{"compound": "TiO2", "space_group": "#20", "expt.": "TiO2 (anatase, I41/amd): hole mass 0.8 m_e", "method": "DFT (PBE)", "remark": "doubtful", "directionally averaged hole effective mass (harmonic mean) [m_e]": 1.459}
{"compound": "ordered Si2.5Ge0.5N4", "space_group": "#6", "system": "under biaxial strain of +3% in the (001) plane", "method": "DFT (PBEsol)", "directionally averaged hole effective mass (harmonic mean) [m_e]": 1.038}
{"compound": "YSc2InN4", "space_group": "R-3m", "system": "-1% biaxial strain in the (10-10) plane", "method": "DFT (PBEsol)", "directionally averaged hole effective mass (harmonic mean) [m_e]": 0.402, "strain energy [meV atom⁻¹]": 3.362, "average in-plane normal stress (+ tensile, − compressive) [GPa]": -4.240}
{"compound": "MgZn4S5", "space_group": "R3m", "system": "+1% biaxial strain in the (0001) plane", "method": "DFT (PBE)", "directionally averaged hole effective mass (harmonic mean) [m_e]": 0.442}